Computed values

Y3Cu2Al in P4/mmm, neutral Y vacancy (14-fold site), 24-atom cell, from the pure elements
functional: PBEsol
defect formation energy: 1.80 eV